1. Si19.8Al9.5Sc6.7Y3.6O42.9N17.5 glass: DFT-HSE06 (remark: a learned potential made the glass) calculated band gap E_g including band-tail states 4.521 eV